compound, symmetry, case, theory, remark, result
bare (0001)-oriented ruthenium surface, -, "surface Ru atom (bonded to 9 Ru, and to C and Co of the adsorbate; 0.1 Å above the adsorbate-free surface's top heavy atom; one of 2 alike) beside intact adsorbed CoCp(CO)2, adsorbate coverage of 0.99 per nm²", r²SCAN+rVV10, "at best metastable, as a reacted form is lower", length of the shortest ruthenium–ruthenium bond 2.61 Å; longest Ru–Ru bond length 2.79 Å; bond length between surface Ru and adsorbate C 2.11 Å; bond length between surface Ru and adsorbate Co 2.62 Å
GaN, -, "Co_i defect, charge +1, spin 1, about C3v symmetry, nucleus: N with 4 Ga at 1.96 to 2.00 Å, 2.41 Å from the atom with the most spin, mean of 3 alike", PBEsol on HSE06 geometries, -, isotropic part of the nitrogen-14 hyperfine tensor 10.4 MHz; ¹⁴N anisotropic hyperfine constant b (A∥ = a + 2b) 1.43 MHz; ¹⁴N quadrupole coupling constant e²qQ/h -0.47 MHz; net unpaired spin inside the atomic Voronoi polyhedron 0.048 electrons
amorphous Al2O3 film surface with an areal OH density of 7.2/nm², -, "reaction O-H* + SiCl4 → O-SiCl3* + HCl, 1.11 nm² surface unit cell, gas-phase pressure of 10 Pa", transition-state theory on rev-vdW-DF2//r²SCAN+rVV10, this method missed its lab check on sticking probabilities; a higher saddle may lie on the way; one patch of a glass that a learned potential made; other bonds change too; the slab has a lower form, log10 of the reverse rate constant in s⁻¹ at 250 °C 2.9; log10 of the reaction probability per surface collision at 250 °C -0.7
IrO2, P42/mnm, "F trapped at a vacancy of Ir, F coordinated by 2 Ir and 1 O, host O displaced from the lattice sites", PBEsol on rescaled r²SCAN geometries, not checked against measurements, "interstitial F–vacancy binding energy without zero-point correction (positive = attractive) 1.15 eV; F–vacancy binding energy (relative to interstitial F, positive for attraction, with r2SCAN ZPE correction) 1.16 eV"
diamond cubic Si, Fd-3m, "Ge on Si's site next to interstitial Si, charge +1, spin 1/2, about Cs symmetry, nucleus: Si with 3 Si at 2.37 to 2.39 Å and 1 Ge at 2.42 Å, 2.8 Å from the atom with the most spin", r²SCAN on HSE06 geometries, this charge is never the stable one; the isotropic part lacks core polarization, Si-29 contact hyperfine constant -91.0 MHz; anisotropic ²⁹Si hyperfine constant b (A∥ = a + 2b) 0.65 MHz
parallel bilayer of H-MoTe2 in AbA AbA stacking, -, "out-of-plane pressure of 0.5 GPa, stacking labeled bottom to top, anions in uppercase", HSE06-D3(BJ) on r²SCAN+rVV10 geometries, "not checked against measurements; sensitive to the layer spacing, which this method didn't relax", enthalpy relative to AbA BcB stacking 206.90 meV per unit cell
the gas-phase dissociative ionization e⁻ + SeH(SMe) → SeH + SMe⁺ + 2 e⁻, -, -, r²SCAN-D4//ωB97X-D3(BJ), not checked against measurements, "Eth (thermochemical, 0 K) 11.39 eV"
Al3Zr4, P6/mmm, r2SCAN-optimized geometry, PBEsol + Boltzmann transport with a constant mean free path, the same calculation in r2SCAN missed its lab check; may not be converged, "ordinary Hall coefficient for B ∥ a and ωcτ ≪ 1 at 295 K (RH < 0 for electrons) 1.81 ×10⁻¹⁰ m³/C; ordinary Hall coefficient R0 in the low-field limit (T = 295 K, H ∥ c, negative for electrons) 7.06 ×10⁻¹⁰ m³/C; orientationally averaged weak-field ordinary Hall coefficient at 295 K 3.56 ×10⁻¹⁰ m³/C"
2H-Se2W, -, Sn_W defect, DD-RSH-CAM, a charge may not be stable, (+1/0) CTL above the VBM 0.07 eV; (+1/0) CTL below the CBM 1.44 eV
monoclinic O2Zr, -, "W_Zr defect, charge +2, atom: O with 1 W at 1.87 Å and 2 Zr at 2.23 to 2.29 Å, 1.9 Å from the defect", r²SCAN, -, ground-state Bader charge of O -1.15 e; defect-induced change in the Bader charge on oxygen 0.15 e
reaction BBr2(g) → BBr(g) + Br(g), -, -, r²SCAN-D4//ωB97X-D3(BJ), not checked against measurements, ΔE_diss(0 K) 3.23 eV
"Mo (110), bare", -, "reaction phenol → OPh* + H* (by O-H scission), 1.12 nm² surface unit cell, gas-phase pressure of 10 Pa", transition-state theory on r²SCAN+rVV10, this method missed its lab check on sticking probabilities, Arrhenius activation energy of the reaction from the adsorbed state at 250 °C 0.22 eV; log10 of the first-order pre-exponential factor for reaction of the adsorbed species in s⁻¹ at 250 °C 12.9; log10 of the rate constant from the adsorbed state in s⁻¹ at 250 °C 10.8; log10 of the reverse rate constant in s⁻¹ at 250 °C -1.3; log10 of the reaction probability per surface collision at 250 °C 0.0